Simulation summary

- TiPtSi2 (space group Pmn2_1, #31), (100)-oriented surface, film thickness 8.1 Å: revPBE workfunction 4.32 eV
- HfTiN (space group Cmmm, #65), (100)-oriented surface, film thickness 3.5 Å: DFT-PBEsol workfunction 3.84 eV